Calculated properties

HSE06 gives half-Heusler TiPtSn a computed bandgap energy of 1.31 eV.
Boltzmann equation in PET-MAD, on a structure that the potential relaxed and DFT didn't predicts that Cd2Ta2O7 (Fd-3m) (temperature: 300) has a κC/(κP + κC) at room temperature (phonon BTE, ML potential) of 33.82 %, a 4ph share of the total scattering rate of heat-carrying phonons at room temperature (phonon BTE with an ML potential) of 20.5 %, a phonon mean free path at which the normalized cumulative κL reaches 0.5 (BTE with an MLFF, T = 300 K) of 3.5 nm, a MLIP lattice thermal conductivity in the a direction at room temperature from the phonon BTE of 2.50 W m-1 K-1, a κph,b (300 K, MLIP + BTE) of 2.50 W m-1 K-1 and a lattice thermal conductivity κL in the c direction at room temperature from the phonon BTE with a machine learning interatomic potential of 2.50 W m-1 K-1.
r2SCAN predicts that the (001) surface of stannite Cu2HgGeS4 (I-42m) has a γ_surf of 0.37 J m-2.
r²SCAN+rVV10 predicts that La5Th3Sb8 (R-3m) has a ρ of 7.29 g/cm^3, an energy relative to competing phases of 0 meV per atom, an atomization energy per atom of 5.26 eV/atom and a density of states at the Fermi level of 0.42 per eV per atom.
r²SCAN+rVV10, harmonic predicts that Nb3Te2 (I4/mmm) has a DFT (r2SCAN) frequency of the lowest-lying period-doubling lattice mode (imaginary taken as negative) of 15 1/cm, a highest optical phonon frequency at the Gamma point calculated with r2SCAN without LO/TO splitting of 269 1/cm, a lowest Γ-point optical phonon frequency (r2SCAN, negative if imaginary) of 50 1/cm, a mean phonon wavenumber at the r²SCAN level of 150 1/cm, a r2SCAN ZPE of 27.8 meV per atom and a r2SCAN first phonon gap ω_top/ω_bottom (no gap = 1) of 1.11.
Boltzmann equation in r²SCAN, with In's mass set to 63.5 predicts that chalcopyrite copper indium disulfide (temperature: 300, mass of: In, mass: 63.5) has an average lattice thermal conductivity at room temperature (BTE, r2SCAN) with the atomic mass of one element changed of 7.40 W m-1 K-1, a lattice thermal conductivity along the most conductive direction at room temperature (BTE, r2SCAN, atomic mass of one element changed) of 7.69 W m-1 K-1, a r2SCAN BTE phonon thermal conductivity κph in the direction of poorest heat conduction at room temperature, with one element assigned a different mass of 7.25 W m-1 K-1, a lattice thermal conductivity anisotropy κ_max/κ_min at room temperature with one element's mass changed (BTE, r2SCAN) of 1.06, a κ_lat (avg., isotopically pure, 300 K, r2SCAN-BTE, mass of one element modified) of 7.43 W m-1 K-1 and an average frequency-normalised phonon broadening at room temperature from Boltzmann transport in r2SCAN with a modified mass for one element of 2.87 %.
r²SCAN+U+rVV10 predicts that CaCoF6 (R-3) has a ΔHf of -2.70 eV/atom.
r2SCAN gives the (010) MgIrO4 surface (P2/c) a γ_surf of 0.92 J m-2.
r²SCAN+rVV10 gives SrAl2Sb2O7 (R32) a modulus of rigidity (G) of 28 GPa and a Young's modulus E of 73 GPa.
r²SCAN+rVV10 gives the (11-20) Li3Ir2In3 surface (R3m) a work function of 4.23 eV.
r2SCAN predicts that Mg3ZnS4 (P-43m) has a computed Kane parameter Ep for the transition across the lowest direct bandgap of 9.90 eV.
Boltzmann equation in r²SCAN+rVV10, with Hg's mass set to 69.7 predicts that HgGaSbTe (Pmn21) (temperature: 300, grain: 20, mass of: Hg, mass: 69.7) (remark: without scattering by electrons) has a κl,b (300 K, BTE, r2SCAN, mass substitution on one element) of 1.27 W m-1 K-1, a κph ∥ c (300 K, phonon BTE, DFT-r2SCAN, modified mass for one element) of 1.70 W m-1 K-1 and an average lattice thermal conductivity at room temperature for a grain size of 20 nm (BTE, r2SCAN, atomic mass of one element modified) of 0.86 W m-1 K-1.
r²SCAN+rVV10 gives the (20-1) Al2Te5 surface (C2/m) an E_vac − E_VBM of 5.04 eV.
r²SCAN with the gap of HSE06, with independent particles predicts that Sr3Ir2O7 (P2/c) has an extinction coefficient k of the film at 365 nm of 1.18 and a thin-film refractive index (n) at λ = 365 nm of 2.42.
r²SCAN+rVV10 predicts that BaGa12O19 (P63/mmc) has a modulus of rigidity (G) of 92 GPa and a Young's modulus E of 239 GPa.
rev-vdW-DF2 predicts that BaCu (P63/mmc) has a ρ of 4.83 g/cm^3, an energy relative to competing phases of -42 meV per atom and a density of states at the Fermi level of 0.53 per eV per atom.